Simulation summary

PBEsol predicts that w-GaN:B with B at 8.33% of cation sites ((0001) film, +3% biaxial strain, one Ga₄₄B₄N₄₈ SQS, lowest-barrier unconstrained switching path found, 48 f.u.) (remark: not checked against measurements) has a ferroelectric switching barrier of 93.2 meV per formula unit.

LDA gives polar orthorhombic (Pca21) ZrO2 with Nb on 12.5% of the cation sites and compensating vacancies on 3.12% of the cation sites (stress-free, one quasi-random Zr27Nb4O64 cell, uniform polarization reversal with oxygen crossing the cation planes, through Pbcm) (remark: not checked against measurements) a ferroelectric switching barrier of 133.0 meV per formula unit, an energy of the switched state relative to the initial state, with the dopant sites unchanged of 1.6 meV per formula unit and a half of the polarisation reversal 2P_s along the c-axis of 65.5 μC/cm².

r2SCAN+rVV10 gives polar orthorhombic ZrO₂ (space group Pca2_1) with 12.5% of the cations replaced by Gd and 12.5% by Nb (0 GPa, one Zr₂₄Gd₄Nb₄O₆₄ quasirandom supercell, lowest of the unconstrained ferroelectric switching paths found, 32 formula units) (remark: not checked against measurements; the saddle is unconfirmed) a ferroelectric switching barrier of 8.0 meV per formula unit.

HSE06 on r2SCAN+rVV10 geometries gives polar orthorhombic (Pca21) HfO2 with Sr on 3.12% of the cation sites and compensating vacancies on 1.56% of the O sites ((001) film at 0% biaxial strain, one quasi-random Hf31SrO63 cell, lowest unconstrained path found for polarization reversal in 32 formula units) (remark: not checked against measurements) a ferroelectric switching barrier of 38.4 meV per formula unit.

r2SCAN+rVV10 gives polar orthorhombic (Pca21) HfO2 with Ga on 12.5% of the cation sites and Ta on 12.5% of the cation sites (stress-free, one quasi-random Hf24Ga4Ta4O64 cell, uniform polarization reversal with the polar and spacer layers swapping roles) (remark: not checked against measurements) a ferroelectric switching barrier of 29.9 meV per formula unit, an energy of the switched state relative to the initial state, with the dopant sites unchanged of 12.6 meV per formula unit and a half of the polarisation reversal 2P_s along the c-axis of 44.2 μC/cm².

LDA predicts that wurtzite Al0.67Sc0.33N with Ga on 16.7% of the cation sites ((0001) film at +1% biaxial strain, one quasi-random Al24Sc16Ga8N48 cell, lowest unconstrained path found for polarization reversal in 48 formula units) (remark: not checked against measurements) has a ferroelectric switching barrier of 67.2 meV per formula unit.

r2SCAN+rVV10 predicts that HfO₂:Ce (Pca2₁, Ce on 12.5% of cation sites) (zero external stress, single Hf₂₈Ce₄O₆₄ SQS cell, concerted ferroelectric switching by O migration across the cation layers via Pbcm) (remark: not checked against measurements) has a ferroelectric switching barrier of 161.8 meV per formula unit, an energy of the switched state relative to the initial state, with the dopant sites unchanged of -0.3 meV per formula unit and a half of the polarisation reversal 2P_s along the c-axis of 71.2 μC/cm².

r²SCAN gives polar orthorhombic (Pca21) ZrO2 with Sn on 25% of the cation sites (stress-free, one quasi-random Zr24Sn8O64 cell, uniform polarization reversal through the tetragonal structure) (remark: not checked against measurements) a ferroelectric switching barrier of 39.0 meV per formula unit, an energy of the switched state relative to the initial state, with the dopant sites unchanged of -3.0 meV per formula unit and a half of the polarisation reversal 2P_s along the c-axis of 28.1 μC/cm².

r2SCAN+rVV10 predicts that polar orthorhombic (Pca21) HfO2 with Ba on 3.12% of the cation sites and compensating vacancies on 1.56% of the O sites ((001) film at -2% biaxial strain, one quasi-random Hf31BaO63 cell, uniform polarization reversal with oxygen crossing the cation planes, through Pbcm) (remark: not checked against measurements) has a ferroelectric switching barrier of 137.8 meV per formula unit, an energy of the switched state relative to the initial state, with the dopant sites unchanged of -0.1 meV per formula unit and a half of the polarisation reversal 2P_s along the c-axis of 63.2 μC/cm².

r²SCAN predicts that w-AlN:Sc with Sc at 33.3% of cation sites ((0001) film, 0% biaxial strain, one Al₃₂Sc₁₆N₄₈ SQS, lowest-barrier unconstrained switching path found, 48 f.u.) (remark: not checked against measurements) has a ferroelectric switching barrier of 59.3 meV per formula unit.

r²SCAN predicts that wurtzite GaN with B on 4.17% of the cation sites ((0001) film at 0% biaxial strain, one quasi-random Ga46B2N48 cell, uniform polarization reversal through the layered hexagonal structure) (remark: not checked against measurements) has a ferroelectric switching barrier of 526.1 meV per formula unit and an energy of the switched state relative to the initial state, with the dopant sites unchanged of 0.0 meV per formula unit.

r²SCAN predicts that wurtzite GaN doped with Be on 6.25% of cation sites and charge-compensated by vacancies on 2.08% of the N sites (0 GPa, one Ga₄₅Be₃N₄₇ quasirandom supercell, lowest of the unconstrained ferroelectric switching paths found, 48 formula units) (remark: not checked against measurements) has a ferroelectric switching barrier of 106.9 meV per formula unit.

r2SCAN+rVV10 predicts that polar orthorhombic (Pca21) ZrO2 with Ca on 3.12% of the cation sites and compensating vacancies on 1.56% of the O sites ((111) film at +1% biaxial strain, one quasi-random Zr31CaO63 cell, uniform polarization reversal with the polar and spacer layers swapping roles) (remark: not checked against measurements) has a ferroelectric switching barrier of 36.4 meV per formula unit, an energy of the switched state relative to the initial state, with the dopant sites unchanged of 14.7 meV per formula unit, a half of the polarisation reversal 2P_s along the c-axis of 47.0 μC/cm² and a P_s (⊥ film plane) of 27.1 μC/cm².

r2SCAN+rVV10 predicts that ZrO₂:Ce (Pca2₁, Ce on 12.5% of cation sites) (zero stress, single Zr₂₈Ce₄O₆₄ SQS cell, homogeneous polarization switching with polar and spacer layers interchanged) (remark: not checked against measurements) has a ferroelectric switching barrier of 24.7 meV per formula unit, an energy of the switched state relative to the initial state, with the dopant sites unchanged of 5.1 meV per formula unit and a half of the polarisation reversal 2P_s along the c-axis of 47.6 μC/cm².

r²SCAN predicts that Li and In co-doped wurtzite ZnO (8.33% and 8.33% of cation sites, respectively) (0 GPa, one Zn₄₀Li₄In₄O₄₈ quasirandom supercell, lowest of the unconstrained ferroelectric switching paths found, 48 formula units) (remark: not checked against measurements) has a ferroelectric switching barrier of 48.2 meV per formula unit.

r2SCAN+rVV10 predicts that Ta- and N-doped o-Hf₀.₅Zr₀.₅O₂ (Pca2₁), Ta on 6.25% of cation sites and N on 3.12% of anion sites (zero stress, one Hf₁₅Zr₁₅Ta₂O₆₂N₂ SQS supercell, coherent switching path through the t-phase) (remark: not checked against measurements) has a ferroelectric switching barrier of 60.0 meV per formula unit, an energy of the switched state relative to the initial state, with the dopant sites unchanged of -1.1 meV per formula unit and a half of the polarisation reversal 2P_s along the c-axis of 53.5 μC/cm².

PBEsol predicts that substoichiometric polar Pca2_1 Hf₀.₅Zr₀.₅O₂ with uncompensated oxygen vacancies occupying 1.56% of the O sublattice (zero external stress, single Hf₁₆Zr₁₆O₆₃ SQS cell, concerted ferroelectric switching by O migration across the cation layers via Pbcm) (remark: not checked against measurements) has a ferroelectric switching barrier of 141.1 meV per formula unit, an energy of the switched state relative to the initial state, with the dopant sites unchanged of -0.1 meV per formula unit and a half of the polarisation reversal 2P_s along the c-axis of 66.1 μC/cm².

LDA gives Al- and F-doped o-Hf₀.₅Zr₀.₅O₂ (Pca2₁), Al on 12.5% of cation sites and F on 6.25% of anion sites (zero stress, one Hf₁₄Zr₁₄Al₄O₆₀F₄ SQS supercell, coherent switching path through the t-phase) (remark: not checked against measurements; a more distorted form of the stress-free polar phase is lower; the tetragonal structure is distorted) a ferroelectric switching barrier of 52.9 meV per formula unit, an energy of the switched state relative to the initial state, with the dopant sites unchanged of 31.2 meV per formula unit and a half of the polarisation reversal 2P_s along the c-axis of 41.7 μC/cm².

HSE06 on r2SCAN+rVV10 geometries predicts that cation-deficient wurtzite AlN with 4.17% of cation sites vacant to compensate Zr on 12.5% of cation sites (0 GPa, one Al₄₀Zr₆N₄₈ quasirandom supercell, lowest of the unconstrained ferroelectric switching paths found, 48 formula units) (remark: not checked against measurements) has a ferroelectric switching barrier of 65.1 meV per formula unit.

r2SCAN+rVV10 predicts that Hf₀.₅Zr₀.₅O₂:Ti (Pca2₁, Ti on 12.5% of cation sites) (zero external stress, single Hf₁₄Zr₁₄Ti₄O₆₄ SQS cell, concerted ferroelectric switching by O migration across the cation layers via Pbcm) (remark: not checked against measurements) has a ferroelectric switching barrier of 118.4 meV per formula unit, an energy of the switched state relative to the initial state, with the dopant sites unchanged of 0.8 meV per formula unit and a half of the polarisation reversal 2P_s along the c-axis of 69.6 μC/cm².

r²SCAN predicts that polar orthorhombic (Pca21) Hf0.5Zr0.5O2 with Fe on 18.8% of the cation sites and compensating vacancies on 4.69% of the O sites (stress-free, one quasi-random Hf13Zr13Fe6O61 cell, lowest unconstrained path found for polarization reversal in 32 formula units) (remark: not checked against measurements; the path passes a structure below both polar states; the saddle is unconfirmed) has a ferroelectric switching barrier of 21.2 meV per formula unit.

LDA gives Zn and Nb co-doped wurtzite GaN (33.3% and 16.7% of cation sites, respectively) (0 GPa, one Ga₂₄Zn₁₆Nb₈N₄₈ quasirandom supercell, spatially uniform +P to −P switching through P6_3/mmc) (remark: not checked against measurements) a ferroelectric switching barrier of 200.7 meV per formula unit, an energy of the switched state relative to the initial state, with the dopant sites unchanged of -5.6 meV per formula unit and a half of the polarisation reversal 2P_s along the c-axis of 124.7 μC/cm².

HSE06 on r2SCAN+rVV10 geometries gives chromium-doped ZrO₂ in the polar Pca2_1 phase, Cr on 6.25% of cation sites with compensating V_O on 1.56% of O sites (0 GPa, one Zr₃₀Cr₂O₆₃ quasirandom supercell, lowest of the unconstrained ferroelectric switching paths found, 32 formula units) (remark: not checked against measurements; the saddle is unconfirmed) a ferroelectric switching barrier of 25.1 meV per formula unit.

r²SCAN predicts that wurtzite AlN with Sc on 50% of the cation sites ((0001) film at -1% biaxial strain, one quasi-random Al24Sc24N48 cell, lowest unconstrained path found for polarization reversal in 48 formula units) (remark: not checked against measurements) has a ferroelectric switching barrier of 51.9 meV per formula unit.

PBEsol predicts that ZrO₂:C (Pca2₁, C on 6.25% of cation sites) (zero stress, one Zr₃₀C₂O₆₄ SQS supercell, coherent switching path through the t-phase) (remark: not checked against measurements; the tetragonal structure is distorted) has a ferroelectric switching barrier of 104.7 meV per formula unit, an energy of the switched state relative to the initial state, with the dopant sites unchanged of -0.7 meV per formula unit and a half of the polarisation reversal 2P_s along the c-axis of 50.3 μC/cm².

PBEsol gives polar orthorhombic (Pca21) HfO2 with Sn on 18.8% of the cation sites (stress-free, one quasi-random Hf26Sn6O64 cell, lowest unconstrained path found for polarization reversal in 32 formula units) (remark: not checked against measurements; the path passes a structure below both polar states; the saddle is unconfirmed; its saddle is one of uniform reversal) a ferroelectric switching barrier of 28.9 meV per formula unit.

PBEsol predicts that Hf₀.₇₅Zr₀.₂₅O₂ (Pca2₁) (zero stress, one Hf₂₄Zr₈O₆₄ SQS supercell, coherent switching path through the t-phase) (remark: not checked against measurements) has a ferroelectric switching barrier of 69.1 meV per formula unit and a half of the polarisation reversal 2P_s along the c-axis of 54.4 μC/cm².

PBEsol predicts that w-AlN:B with B at 4.17% of cation sites ((0001) film, +3% biaxial strain, one Al₄₆B₂N₄₈ SQS, lowest-barrier unconstrained switching path found, 48 f.u.) (remark: not checked against measurements) has a ferroelectric switching barrier of 72.3 meV per formula unit.

r2SCAN+rVV10 predicts that scandium-doped Hf₀.₅Zr₀.₅O₂ in the polar Pca2_1 phase, Sc on 6.25% of cation sites with compensating V_O on 1.56% of O sites ((111) film, -1% biaxial strain, Hf₁₅Zr₁₅Sc₂O₆₃ SQS cell, homogeneous polarization switching via Pbcm with O crossing the cation planes) (remark: not checked against measurements) has a ferroelectric switching barrier of 145.4 meV per formula unit, an energy of the switched state relative to the initial state, with the dopant sites unchanged of 5.8 meV per formula unit, a half of the polarisation reversal 2P_s along the c-axis of 66.0 μC/cm² and a P_s (⊥ film plane) of 38.8 μC/cm².

r2SCAN+rVV10 predicts that polar orthorhombic (Pca21) Hf0.5Zr0.5O2 with B on 6.25% of the cation sites and compensating vacancies on 1.56% of the O sites (stress-free, one quasi-random Hf15Zr15B2O63 cell, uniform polarization reversal through the tetragonal structure) (remark: not checked against measurements; the tetragonal structure is distorted) has a ferroelectric switching barrier of 93.1 meV per formula unit, an energy of the switched state relative to the initial state, with the dopant sites unchanged of 14.0 meV per formula unit and a half of the polarisation reversal 2P_s along the c-axis of 45.9 μC/cm².

r2SCAN+rVV10 predicts that strontium-doped ZrO₂ in the polar Pca2_1 phase, Sr on 3.12% of cation sites with compensating V_O on 1.56% of O sites ((111) film, 0% biaxial strain, one Zr₃₁SrO₆₃ SQS, lowest-barrier unconstrained switching path found, 32 f.u.) (remark: not checked against measurements) has a ferroelectric switching barrier of 31.8 meV per formula unit.

r2SCAN+rVV10 gives Ca and Si co-doped wurtzite GaN (8.33% and 8.33% of cation sites, respectively) (0 GPa, one Ga₄₀Ca₄Si₄N₄₈ quasirandom supercell, spatially uniform +P to −P switching through P6_3/mmc) (remark: not checked against measurements) a ferroelectric switching barrier of 429.0 meV per formula unit, an energy of the switched state relative to the initial state, with the dopant sites unchanged of 0.4 meV per formula unit and a half of the polarisation reversal 2P_s along the c-axis of 132.5 μC/cm².